{"compound": "Al2O3", "space_group": "C2/c", "system": "(010) surface, 11.5 Å film", "method": "sX-LDA", "remark": "doubtful: it includes the strain energy of another functional's geometry", "E_surf [J m⁻²]": 1.9, "experimental value": "Al2O3 (phase not stated): mean surface energy 0.905 J/m² (polycrystal)"}
{"compound": "WMo₂Ru₃", "space_group": "P6̄m2, #187", "system": "(112̄0) surface plane, 4.1 Å thick film", "method": "DFT-PBEsol", "electronic density of states near the Fermi level (within about 0.2 eV) [states/eV per atom]": 1.313}
{"compound": "VSn₂S₄Se₂", "space_group": "C2/m, #12", "system": "free-standing 2D crystal, number of layers: 1", "method": "DFT (LDA)", "remark": "doubtful: it includes the strain energy of another functional's geometry", "heat of formation [eV atom⁻¹]": -0.5}
{"compound": "SrBiSe₂F", "space_group": "P4/nmm, #129", "system": "free-standing 2D crystal, 2 monolayers", "method": "r2SCAN+D4", "CBM depth below vacuum [eV]": 4.7}
{"compound": "Y₂Pt₆Al", "space_group": "C2/m, #12", "system": "(001) surface plane, 18.0 Å thick film", "method": "optB88-vdW", "remark": "doubtful: it includes the strain energy of another functional's geometry", "E_surf [J m⁻²]": 1.1}
{"compound": "Au₂BrI", "system": "zinc replacing gold (ZnAu) in a sheet, doped with 12.5% zinc", "method": "hybrid DFT (HSE06)", "remark": "doubtful", "work function [eV]": 4.4}
{"compound": "Hf2Ga2Al", "space_group": "Fdd2", "system": "(100) surface, 9.3 Å film", "method": "BLYP", "electronic density of states near the Fermi level (within about 0.2 eV) [states/eV per atom]": 0.666}
{"compound": "BaCuBiSe₃", "space_group": "P2₁/m, #11", "system": "(010) surface plane, 8.3 Å thick film", "method": "r2SCAN+SOC", "theoretical band gap [eV]": 0.9}
{"compound": "Ba₂BiSbO₆", "space_group": "R3̄, #148", "method": "rMS-RPBEl", "theoretical band gap [eV]": 1.8}
{"compound": "LaYAgZn", "space_group": "F4̄3m, #216", "system": "(110) surface plane, 12.9 Å thick film", "method": "hybrid DFT (HSE06)", "work function [eV]": 3.2}
{"compound": "RbKCaH₄", "space_group": "I4mm, #107", "system": "(100) surface plane, 8.8 Å thick film", "method": "DFT (LDA)", "remark": "doubtful: it includes the strain energy of another functional's geometry", "E_surf [J m⁻²]": 0.4}
{"compound": "CdSn₇O₈", "space_group": "Amm2, #38", "method": "rVV10", "heat of formation [eV atom⁻¹]": -1.4}
{"compound": "Pt₅PdAg₂", "space_group": "C2/m, #12", "system": "neutral platinum vacancy (VPt) (next to 4 Pd and 8 Pt), 32-atom simulation cell", "method": "DFT-PBEsol", "electronic density of states near the Fermi level (within about 0.4 eV) [states/eV per atom]": 1.149}
{"compound": "MnFe2ZnN", "space_group": "P4/mmm", "system": "Cd substituting for Fe, 1 in 12", "method": "mBEEF", "electronic density of states near the Fermi level (within about 0.4 eV) [states/eV per atom]": 0.620, "electron spin polarization in an energy window around E_F [%]": -36.95, "net magnetic moment of the simulation cell (spin only) [μ_B]": 40.73, "largest on-site spin moment [μ_B]": 3.043}
{"compound": "Cu₂HgSnSe₃Te", "space_group": "Cm, #8", "system": "neutral selenium vacancy (VSe) (site 2 of 2), 32-atom host supercell, chemical potentials taken from the elemental phases", "method": "DFT (r2SCAN)", "E_f [eV]": 1.5}
{"compound": "MgY₂GeO₆", "space_group": "R3̄, #148", "system": "(112̄0) surface plane, 8.1 Å thick film", "method": "DFT (r2SCAN)", "CBM depth below vacuum [eV]": 2.6}